compound & space group & method & shear modulus [GPa] & modulus of elasticity [GPa] \\
\hline
AlAsO4 & P2/c & r²SCAN & 157 & 389 \\
U8TiMo2Ru & Pmmm & LDA & 112 & 283 \\